Calculated properties

* ZrCl4 on the bare NiAl(110) surface, non-dissociative adsorption, θ = 1.08 nm⁻²: rev-vdW-DF2 min. d(Zr–Ni), adsorbate Zr to surface Ni 2.40 angstrom
* ZrCl4 adsorbed on the bare (111) facet of Ni, non-dissociative adsorption, θ = 1.20 nm⁻²: r²SCAN+rVV10 min. d(Zr–Ni), adsorbate Zr to surface Ni 2.24 angstrom, min. d(Cl–Ni), adsorbate Cl to surface Ni 2.39 angstrom, largest-magnitude change in Zr-Cl bond length on adsorption (signed) 0.229 angstrom